| Crystal | Space group | Method | Remark | m_e* [m0] |
|---|---|---|---|---|
| Al4SeS3Cl4 | No. 1 | vdW-DF-cx | doubtful | 0.52 |
| Li2GeSe3 | No. 44 | TASK | - | 0.40 |
| In2Ga4AlN7 | No. 44 | r²SCAN+rVV10 | - | 0.16 |
| MgCdZnO3 | P3m1 | r²SCAN | - | 0.23 |
| ZrTiSe2S4 | No. 6 | HSE06+D3(BJ) | doubtful | 0.32 |
| AgAlSiTe4 | No. 82 | r²SCAN | - | 0.49 |
| Al2CS | P-4m2 | r²SCAN | - | 0.27 |
| Al2Ga2AsSb3 | No. 25 | DFT-LDA | doubtful: the gap is so narrow that the bands may be inverted | 0.11 |
| KRbTeSe | No. 156 | MGGAC | - | 0.29 |
| SbPO4 | Cmcm | HSE | - | 0.95 |
| Zn3AsBr2Cl | No. 6 | GGA-PBEsol | - | 0.18 |
| CdBe4S4Se | No. 119 | HSE | doubtful | 0.39 |
| ZrGeO4 | No. 119 | r²SCAN | - | 0.59 |
| Cd4HgS5 | R3m | r²SCAN | - | 0.12 |
| In2AlAs2Sb | No. 44 | r²SCAN+D4 | - | 0.04 |
| Ba2Bi2O2Se3 | No. 12 | GGA-PBEsol | - | 0.33 |
| Li2ZnSiS2Te2 | No. 5 | GGA-PBEsol | doubtful | 0.31 |
| InGaS2Te | No. 9 | r²SCAN | - | 0.27 |
| In2GaAuO6 | P-1 | r²SCAN | - | 0.25 |
| SrSnN2O8 | C2/m | r²SCAN | - | 0.65 |
| AsOCl | No. 129 | r²SCAN+D3(BJ) | - | 0.33 |
| BaSrZnB2O6 | Cm | vdW-DF-C09 | - | 0.48 |
| GeSi4C5 | No. 119 | GFN1-xTB (tight binding) | - | 0.40 |
| Hg2Be4S3Se3 | P3m1 | PBEsol+D3 | - | 0.19 |